DFT results

wurtzite AlN [P63mc, no. 186], point defect Se_N, charge 0, spin 1/2, about Cs symmetry, nucleus: N with 4 Al at 1.85 to 1.90 Å, 3.25 Å from the atom with the most spin by DD-PBE0 on HSE06 geometries -> ¹⁴N isotropic hyperfine coupling constant 32.0 MHz, dipolar hyperfine coupling T of ¹⁴N (A∥ = A_iso + 2T) 2.10 MHz, e²Qq/h (¹⁴N) -0.23 MHz, Voronoi spin population of the atom 0.059 electrons
wurtzite GaN [P63mc, no. 186], Mn_Ga–F_i complex, charge 0, spin 3/2, about Cs symmetry, nucleus: N with 3 Ga at 1.93 to 2.05 Å and 1 Mn at 1.97 Å, 1.97 Å from the atom with the most spin, mean of 2 alike by PBEsol on HSE06 geometries -> ¹⁴N isotropic hyperfine coupling constant -0.10 MHz, dipolar hyperfine coupling T of ¹⁴N (A∥ = A_iso + 2T) -1.46 MHz, e²Qq/h (¹⁴N) 1.43 MHz, Voronoi spin population of the atom -0.023 electrons